First-principles data

## NaSiB<sub>3</sub> (space group R-3m)
r2SCAN+rVV10 results
E<sub>f</sub>: -0.2 eV atom⁻¹

## In<sub>2</sub>W<sub>3</sub>O<sub>12</sub> (space group Pbcn)
HSE06 hybrid DFT results
E<sub>f</sub>: -2.0 eV atom⁻¹

## MgZn3(NH2)4F4 (space group P1)
HSE06 hybrid DFT results
E<sub>f</sub>: -1.1 eV atom⁻¹

## Y<sub>2</sub>SeS<sub>2</sub> (space group C2/c)
r2SCAN+rVV10 results
E<sub>f</sub>: -2.3 eV atom⁻¹